HSE06 run on InGaF6 (space group R-3), (11-20) surface, 7.8 Å film finished: calculated VBM–CBM gap = 5.7 eV